formula	case	theory	remark	result
4H-SiC (P63mc) with a substitutional P concentration of 1.3×10²¹/cm³ (2.78% of Si lattice sites)	periodic array of neutral dopants, site beside 4 C (quasi-cubic), at the undoped r2SCAN lattice, site symmetry 3m, no spin-orbit coupling	DFT (r2SCAN)	the same calculation in HSE06 missed its lab check; another form is close in energy, and other methods may prefer it	optical effective mass (undoped host with as many electrons in rigid bands) 0.443 m_e; unscreened plasma energy (undoped host with as many electrons in rigid bands) 2.04 eV
hexagonal MoSe2 (2H, P63/mmc) with 12.5% Ta occupancy of the Mo site (2.0×10²¹ Ta atoms/cm³)	bulk layered crystal, periodic array of neutral dopants, at the undoped r2SCAN+rVV10 lattice, no spin-orbit coupling	LAK on r²SCAN+rVV10 geometries	the same calculation in HSE06 missed its lab check	optical effective mass (undoped host with as many holes in rigid bands) 1.05 m_e; unscreened plasma energy (undoped host with as many holes in rigid bands) 1.63 eV
Si3Ge (space group P-4m2) in which Ga replaces 2.08% of the Ge atoms (2.5×10²⁰ cm⁻³)	ordered alloy, periodic array of neutral dopants, at the undoped r2SCAN lattice, no spin-orbit coupling	DFT (r2SCAN)	the same calculation in HSE06 missed its lab check	optical effective mass (undoped host with as many holes in rigid bands) 0.317 m_e; unscreened plasma energy (undoped host with as many holes in rigid bands) 1.05 eV
WS2 (2H polytype, P63/mmc) containing 5.7×10²⁰ P atoms per cm³ on 1.56% of its S lattice sites	bulk layered crystal, periodic array of neutral dopants, at the undoped r2SCAN+rVV10 lattice, no spin-orbit coupling	TASK on r²SCAN+rVV10 geometries	the same calculation in HSE06 missed its lab check	optical effective mass (undoped host with as many holes in rigid bands) 0.740 m_e; unscreened plasma energy (undoped host with as many holes in rigid bands) 1.04 eV
Si3Ge (space group P-4m2) in which Sb replaces 2.08% of the Si atoms (7.5×10²⁰ cm⁻³)	ordered alloy, periodic array of neutral dopants, site beside 2 Si and 2 Ge, at the undoped r2SCAN lattice, site symmetry mm2, no spin-orbit coupling	LAK on r²SCAN geometries	the same calculation in HSE06 missed its lab check; another form is close in energy, and other methods may prefer it; the sampled k-points may miss some valleys	optical effective mass (undoped host with as many electrons in jellium) 0.456 m_e; unscreened plasma energy (undoped host with as many electrons in jellium) 1.51 eV
Si3Ge (P-4m2) with Ga on 12.5% of the Ge sites (1.5×10²¹ cm⁻³)	ordered alloy, periodic array of neutral dopants, at the undoped r2SCAN lattice, no spin-orbit coupling	HSE06 on r²SCAN geometries	this method missed its lab check	optical effective mass (undoped host with as many holes in rigid bands) 0.375 m_e; unscreened plasma energy (undoped host with as many holes in rigid bands) 2.36 eV
WS2 (2H polytype, P63/mmc) containing 5.7×10²⁰ Ta atoms per cm³ on 3.12% of its W lattice sites	bulk layered crystal, periodic array of neutral dopants, at the undoped r2SCAN+rVV10 lattice, no spin-orbit coupling	TASK on r²SCAN+rVV10 geometries	the same calculation in HSE06 missed its lab check	optical effective mass (undoped host with as many holes in rigid bands) 0.740 m_e; unscreened plasma energy (undoped host with as many holes in rigid bands) 1.04 eV
Si3Ge (space group P-4m2) in which Ga replaces 1.04% of the Si atoms (3.8×10²⁰ cm⁻³)	ordered alloy, periodic array of neutral dopants, site beside 2 Si and 2 Ge, at the undoped r2SCAN lattice, site symmetry mm2, no spin-orbit coupling	TASK on r²SCAN geometries	the same calculation in HSE06 missed its lab check; another form is close in energy, and other methods may prefer it	optical effective mass (undoped host with as many holes in rigid bands) 0.295 m_e; unscreened plasma energy (undoped host with as many holes in rigid bands) 1.33 eV
SiGe (F-43m) with Ga on 3.7% of the Ge sites (8.7×10²⁰ cm⁻³)	ordered alloy, periodic array of neutral dopants, at the undoped r2SCAN lattice, no spin-orbit coupling	DFT (r2SCAN)	the same calculation in HSE06 missed its lab check	optical effective mass (undoped host with as many holes in rigid bands) 0.325 m_e; unscreened plasma energy (undoped host with as many holes in rigid bands) 1.92 eV
hexagonal WSe2 (2H, P63/mmc) with 12.5% Ta occupancy of the W site (2.0×10²¹ Ta atoms/cm³)	bulk layered crystal, periodic array of neutral dopants, at the undoped r2SCAN+rVV10 lattice, no spin-orbit coupling	TASK on r²SCAN+rVV10 geometries	the same calculation in HSE06 missed its lab check	optical effective mass (undoped host with as many holes in rigid bands) 0.867 m_e; unscreened plasma energy (undoped host with as many holes in rigid bands) 1.79 eV
3C-SiC (F-43m) with As on 6.25% of the Si sites (3.0×10²¹ cm⁻³)	periodic array of neutral dopants, at the undoped r2SCAN lattice, no spin-orbit coupling	LAK on r²SCAN geometries	the same calculation in HSE06 missed its lab check	optical effective mass (undoped host with as many electrons in rigid bands) 0.419 m_e; unscreened plasma energy (undoped host with as many electrons in rigid bands) 3.15 eV
zinc-blende SiC (3C, F-43m) with 3.12% Al substitution on the Si sublattice (1.5×10²¹ dopants/cm³)	periodic array of neutral dopants, at the undoped r2SCAN lattice, no spin-orbit coupling	DFT (r2SCAN)	the same calculation in HSE06 missed its lab check	optical effective mass (undoped host with as many holes in rigid bands) 0.711 m_e; unscreened plasma energy (undoped host with as many holes in rigid bands) 1.71 eV